Q: What does r2SCAN give for gallium selenate (space group R-3)?
A: The bulk modulus is 58 GPa.

Task: estimate the r2SCAN result for Nb2InC (space group R-3m).
Answer: crystallographic density Dx 7.96 g/cc, E_coh 6.20 eV/atom and density of states at the Fermi energy 0.429 per eV per atom
When Nb2InC (P63/mmc) is measured, the density is 8.3 g/cm³ (theoretical density from lattice parameters).

Q: What does r²SCAN+rVV10 give for Hf16Ta2CdGa4C12Bi4 (space group P2/m)?
A: The crystallographic density Dx is 11.52 g/cc, the energy relative to the most stable decomposition products is 21 meV/atom, the E_coh is 6.98 eV/atom and the density of states at the Fermi energy is 0.23 per eV per atom.

Task: estimate the r²SCAN+rVV10 result for Ca8MgCd3As4Te6 (space group P3m1).
Answer: bulk modulus 48 GPa

Q: What does r2SCAN give for the Y5SiTe4(310) surface (space group I4/m) (remark: on (310), N next to Y, H to Si and Y)?
A: The NH3 dissociation barrier relative to the adsorbed molecule at the r2SCAN level is 0.99 eV, the NH3 dissociation TS energy (r2SCAN) is -0.04 eV and the adsorption energy ΔE_ads of NH3 dissociated into neighboring fragments, calculated with r2SCAN is -0.78 eV.

Q: What does r2SCAN give for ZrMnAl (space group Cmcm)?
A: The maximum magnetic moment on an individual atom is 3.48 μ_B, the spontaneous magnetization is 0.09 T, the absolute spin polarisation at the Fermi level is 25 % and the magnetic energy difference ΔE = E_other − EFM (lowest-energy other order) is -24 meV per magnetic atom.

Q: What does PBEsol give for Ta13W6Tl (space group P4/nmm)?
A: The crystallographic density Dx is 17.46 g/cc, the energy relative to the most stable decomposition products is 49 meV/atom and the density of states at the Fermi energy is 0.90 per eV per atom.

Q: What does r2SCAN give for the copper(II) metaarsenite(110) surface (space group P4_2/mbc) (on: anion)?
A: The E_ads(H) on an anion is 0.61 eV.